First-principles data

Formula; Case; Method; Remark; ⁶⁷Zn NMR quadrupolar coupling parameter C_Q [MHz]
non-crystalline InGaZnO4 formed by cooling at 270 kelvin per picosecond; "Zn atom (bonded to 5 O; 3.64 Å from the defect) at interstitial H (charge -1; as H on metal; nearest metals Zn at 1.7 Å, In at 1.8 Å, Ga at 2.5 Å, Zn at 3.3 Å and Zn at 3.3 Å)"; LAK on r²SCAN geometries; "such values missed their lab check; a learned potential made the glass; usually not the lowest form at this charge; the sign means little, as η is near 1"; 6.7